Computed values

formula; space group; system; method; remark; result; experimental value
AgCd2(PO4)2; I4cm; -; r2SCAN; -; "mass per unit volume 3.96 g/cm^3; formation energy with respect to competing phases 79 meV/atom; cohesive energy 4.41 eV per atom"; -
sodium nickel cobalt oxide (Na2NiCoO4); P2/m; -; r2SCAN; -; "modulus of rigidity 69 GPa; Young's modulus E 179 GPa"; -
gallium molybdenum oxide (GaMo2O6); Pc; -; r2SCAN+U; -; "mass per unit volume 6.05 g/cm^3; formation energy with respect to competing phases 19 meV/atom"; -
LiCa2CuNi6O16; P1; -; r2SCAN+U; -; "modulus of rigidity 47 GPa; Young's modulus E 119 GPa"; -
Li4Pb3Ni3Nb2O16; Cm; -; r2SCAN+U; the magnetic order is undecided; "maximum local moment m_max 1.67 μB; Js 0.07 T; E(lowest non-FM order) − E(FM) -1 meV per magnetic atom"; -
magnesium niobium ruthenium selenide (MgNb2RuSe6); P2/m; -; r2SCAN+rVV10; -; ΔEf -0.93 eV per atom; -
SrCdSn; P63mc; -; r2SCAN+rVV10; -; average volume per atom 28.6 Å3/atom; -
YBi2SbTe6; R-3m; -; r2SCAN+rVV10; -; average volume per atom 34.4 Å3/atom; -
intermetallic NbCo2; Immm; -; vdW-DF-cx; -; ΔEf -0.03 eV per atom; NbCo2 (Fd-3m): formation enthalpy = -13.7 kcal/mol (298 K)
Ir(NO2)3; R3; -; the RPA on formation and cohesion (on r2SCAN's orbitals); -; "energy of formation from the elements within the RPA -0.19 eV per atom; E_coh (RPA) 3.82 eV per atom"; -
calcium ruthenium niobium oxide (Ca2RuNbO7); Ima2; -; r2SCAN; -; "mass per unit volume 4.63 g/cm^3; formation energy with respect to competing phases 40 meV/atom; cohesive energy 5.90 eV per atom"; -
lanthanum cobalt hafnium nitride (LaCoHf2N4); P2/c; no spin; r2SCAN; -; "mass per unit volume 10.06 g/cm^3; cohesive energy 6.22 eV per atom; Fermi-level density of states 0.212 per eV per atom"; -
niobium cobalt boride (NbCoB); Pmmn; -; r2SCAN; -; theoretical bandgap energy 0.00 eV; -
scandium titanium tungsten silicide (Sc3TiW6Si8); P21; -; PBEsol; -; "modulus of rigidity 107 GPa; Young's modulus E 273 GPa"; -
zinc gold gallium selenide (ZnAu3GaSe4); P1; -; r2SCAN+rVV10; -; theoretical minimum direct band gap 1.04 eV; -
intermetallic TiV2Al; F-43m; -; PBEsol; -; "mass per unit volume 5.14 g/cm^3; formation energy with respect to competing phases 86 meV/atom; Fermi-level density of states 1.14 per eV per atom"; -